Q: What does DFT (r2SCAN) give for O impurity at the hcp Ru (20-21)[1-210] symmetric tilt GB (1.39 solute atoms per nm²) (remark: this method missed its lab check)?
A: The segregation energy from its most stable site in bulk Ru (negative if bound) (most stable site) is -1.19 eV.